Q: What does r2SCAN give for a Ga atom (bonded to 3 O and 1 H; to 4 O without the defect; 1.84 Å from the defect) at an O vacancy holding one H (charge +1; as H on metal; the missing O was bonded to 2 Ga and 1 Zn; nearest metals Ga at 1.7 Å, Ga at 1.8 Å, Zn at 3.4 Å, Ga at 3.9 Å and In at 3.9 Å) in low-density amorphous InGaZnO$_4$ (5.24 g/cm³) (remark: not checked against measurements; a learned potential made the glass; without the cell's charged background, about 0.2 eV higher per unit of positive charge; with the core hole its sign may differ)?
A: The initial-state Ga 1s core-level shift (CLS) from the mean Ga binding energy in the defect-free film is 0.55 eV and the initial-state Ga 1s core-level binding energy shift relative to the same atom in the defect-free structure is 0.70 eV.

Task: estimate the r2SCAN result for a Ga atom (bonded to 4 O; 3.99 Å from the defect) at an O vacancy holding two H (charge +2; as one H on metal and a hydroxyl; the missing O was bonded to 4 Ga; nearest metals Ga at 1.8 Å, Ga at 2.1 Å, Ga at 2.2 Å, Ga at 2.4 Å and Ga at 3.3 Å) in amorphous Ga2O3 (remark: not checked against measurements; a learned potential made the glass; without the cell's charged background, about 0.2 eV higher per unit of positive charge; with the core hole its sign may differ).
Answer: initial-state Ga 1s core-level shift (CLS) from the mean Ga binding energy in the defect-free film 0.13 eV and initial-state Ga 1s core-level binding energy shift relative to the same atom in the defect-free structure 0.08 eV